DFT results

According to r²SCAN, L10 MnGa [#123] has a largest atomic moment of 3.44 μB, a magnetisation of 0.00 T, a size of the spin polarisation at Fermi level of 0.00 % and a lead of parallel spins over the best other order of -73 meV per magnetic atom. Measurements on MnGa (L1_0, P4/mmm) find a saturation magnetisation of 0.78 T.
At the r²SCAN level, the (001) surface of Hf2TiSi2 [#127] (remark: on the Hf side of (001), with the saddle 0.91 eV below the gas) shows a barrier to splitting gaseous H2O in r2SCAN of 0.00 eV.